{"formula": "ordered ZnTe0.125Se0.25S0.625", "sg": "I-4", "xc": "r2SCAN meta-GGA", "cell volume per atom [Å3/atom]": 21}
{"formula": "LiF(100) (Fm-3m) with a TiN(100) (Fm-3m) overlayer", "xc": "r²SCAN+rVV10", "minimum distance across the interface d_min [angstrom]": 2.78, "potential step due to the interface dipole [eV]": 0.602}